Computed values

Au in Fm3̄m, cubic, unsupported (111) film with a thickness of 1.19 nm, made, 5 atomic layers, with 6.8 O atoms/nm² adsorbed in an ordered layer on the top face, 300 K, current along [1-21] by RPBE on rescaled r2SCAN geometries (remark: not checked against measurements; partly reconstructed from the ideal cut) → ballistic-limit G/W 9.35 G₀/nm, ballistic Landauer conductance per cross-sectional area G/A 0.597 ×10¹⁵ S/m², per-area ballistic conductance ratio (G/A)/(G/A)_bulk 0.715, bulk-normalized conductivity (CRTA, same τ as bulk) 0.554, G_bal/G_bal,clean along the same crystal direction 0.713
SiC in P6₃mc, hexagonal, Si recoil, 4H polytype, on one of the polytype's inequivalent sites, bonded to 4 C, 192-atom cell at 0 K, kicked along [1 -0.61 -0.39 0.7], 33° from pointing at a bonded neighbour, on a line that passes 0.7 Å from the Si atom 3.0 Å ahead, one trajectory after a recoil of 81 eV by r2SCAN molecular dynamics → time of maximum potential energy 59.0 fs, distance of the primary knock-on atom (PKA) from its initial position when the potential energy is highest 2.97 angstrom, minimum C–C distance reached in the cell 1.24 angstrom, minimum C–Si distance reached in the cell 1.27 angstrom, minimum Si–Si distance reached in the cell 1.39 angstrom
H₂ on Al/Sc-terminated Al₃Sc(111) with 8.6 preadsorbed Cl atoms/nm², 1.16 nm² cell by rev-vdW-DF2 (remark: this method missed its lab check on clean surfaces) → energy of adsorption (negative = exothermic) -0.06 eV
SiO₂ on Si₀.₇₅Ge₀.₂₅(001) pseudomorphic to Si, Si dangling bond (backed by two Si and one Ge, a centre of the Pb family) with P in place of the Si near the interface, 0.9 Å into the Si0.75Ge0.25 from interface 1 by HISS (remark: one site in one model; not checked against measurements) → passivation reaction energy (negative if exothermic) exchanging atoms with black P and Si (Fermi level at mid-gap of Si0.75Ge0.25) -1.61 eV